First-principles data

- diamond cubic Si [Fd-3m], S on Si's site next to interstitial O, charge +2, Cs symmetry, local vibrational mode: the 2nd highest of 2, mainly a stretch of Si-O: HSE06 at r2SCAN's lattice ω_harm (64-site cell, 1 k-point) 650 cm^-1